Calculations on Au3CrPd4 in Pmma with r²SCAN yield a net spin moment of 0.0 μ_B/atom.